Simulation summary

transition-state theory on rev-vdW-DF2//r2SCAN+rVV10 (no better than guessing on published processes) run on bare W(110) versus amorphous Si3N4 with surface densities of 4.3 nm⁻² NH2 and 4.3 nm⁻² NH, initial uptake of SiH3(NSi2H6) after the inhibitor (dimethylamino)trimethylsilane (100 Pa; a full layer wherever it stays), p_precursor = 10 Pa (remark: this method missed its lab check on sticking probabilities; first steps on ideal surfaces, not a film's selectivity; one patch of a glass that a learned potential made; the slab has a lower form; this approach missed its lab check on selectivity; uptake on Si3N4 may be too low; uptake on W(110) may be too high) finished: base-10 logarithm of the uptake rate on W(110) relative to Si3N4 at 150 °C = 9.9, base-10 logarithm of the uptake rate on W(110) relative to Si3N4 at 250 °C = 9.0, base-10 logarithm of the uptake rate on W(110) relative to Si3N4 at 350 °C = 8.4